CoMn in P$\bar{6}$m2, (11$\bar{2}$0)-oriented surface, 6.1 Å slab by GGA-PBEsol (remark: doubtful) -> workfunction 4.52 eV
Ge$_5$Si$_3$ in P$\bar{4}$3m by Tersoff (force field) -> atomic volume 21.6 Å^3/atom